Calculated properties

Within DFT-HSE06, Cd5ZnS2Te4 in P3m1 is found to have a computed band gap E$_g$ of 1.0 eV.